Simulation summary

| compound | space group | system | functional | remark | result |
|---|---|---|---|---|---|
| indium gallium zinc oxide | R3m | point defect Sn_Ga, ordered model, charge +1, no free-carrier scattering, 1e20 defects/cm³ | r²SCAN + T-matrix and Boltzmann transport | this method missed its lab check on dopants that give free carriers; the real, disordered material conducts heat much less well | mean phonon-defect scattering rate at 0.5 THz (mass perturbation only) 0.0029 ns⁻¹; mean phonon-defect scattering rate at 1 THz (mass perturbation only) 0.047 ns⁻¹; mean phonon-defect scattering rate at 1.5 THz (mass perturbation only) 0.27 ns⁻¹; mean phonon-defect scattering rate at 2 THz (mass perturbation only) 0.92 ns⁻¹; mean phonon-defect scattering rate at 3 THz (mass perturbation only) 2.1 ns⁻¹; mean phonon-defect scattering rate at 4 THz (mass perturbation only) 20 ns⁻¹ |
| α-cristobalite SiO₂(101) surface with 4.9 single silanol groups per nm² | - | Cl atom (in Cl4W; bonded to W; Cl-W 2.25 Å; one of 2 alike) of the adsorbed product of the step O-H* + WCl5 → O-WCl4* + HCl, coverage 0.61 per nm² | HSE06 ΔSCF on r²SCAN+rVV10 geometries | not checked against measurements; the product may have lower forms; less sure, as electrons probably drifted into a level that the hole pulls down | ΔBE(Cl 2p3/2) vs. Cl bonded to H in HCl(g) -1.70 eV |